Calculated properties

A (010)-oriented surface of intermetallic TaMo (C2/m, #12) (4.5 Å film) was studied in PBEsol, where its electron work function equals 4.59 eV. Within SOGGA, a (010)-oriented surface of ordered Zr0.4Ti0.6C (Immm, #71) (8.9 Å film) is found to have an electron work function of 4.14 eV. A (100)-oriented surface of Pd2Te2SeS (P2_1, #4) (12.2 Å film) was studied in PBEsol, where its electron work function equals 4.83 eV. Within PBEsol, a (11-20)-oriented surface of magnesium lanthanum nickel phosphide (MgLaNi2P2) (P-3m1, #164) (4.0 Å film) is found to have an electron work function of 3.60 eV. Within PBEsol, a (001)-oriented surface of hafnium nickel phosphide (HfNi4P2) (P4_2/mnm, #136) (7.1 Å film) is found to have an electron work function of 4.67 eV. Within GAM, a (110)-oriented surface of cesium nickel sulfide (Cs2Ni3S4) (Fmmm, #69) (10.1 Å film) is found to have an electron work function of 3.50 eV. The (100) surface of Zr2PdSi2 (Immm) (7.6 Å film) was studied in SG4, where its electron work function equals 3.77 eV. Within PBEsol, a (100)-oriented film of intermetallic Mg2Ag2In (about 8 Å thick (on the ordered crystal's own axes), with Cu for the outermost Ag) is found to have an electron work function of 3.82 eV.